Crystal, Space group, Method, Result
monoclinic S3O4F6, "C2, no. 5", r²SCAN+D4, density 2.52 g cm⁻³; energy above the convex hull of competing phases 181 meV per atom
tetragonal Ta4PtBe, "P4/nbm, no. 125", PBE, formation energy per atom -0.32 eV atom⁻¹
orthorhombic TlI7, "Pbam, no. 55", r²SCAN with spin-orbit coupling, "VBM spin splitting (r2SCAN) 0.000 meV; valence-band-edge Rashba constant calculated with r²SCAN 0.00 eV Å; CBM spin splitting (r2SCAN) 0.000 meV; Rashba parameter at the conduction band minimum (r2SCAN) 0.00 eV Å; ΔE_valley (VBM, r2SCAN) 0.000 meV"
As2O3, F-43m, r²SCAN+D4, net magnetic moment μ 0.00 μB per atom
monoclinic Li2FeO3, "Cc, no. 9", r²SCAN+U, density 3.90 g cm⁻³
cubic TlAgS, "P213, no. 198", r²SCAN+rVV10, net magnetic moment μ 0.00 μB per atom
rhombohedral CoAl(BO3)2, "R-3, no. 148", r2SCAN, theoretical Eg (direct) 2.27 eV
trigonal KVTe2, "P-3m1, no. 164", PBE, net magnetic moment μ 0.50 μB per atom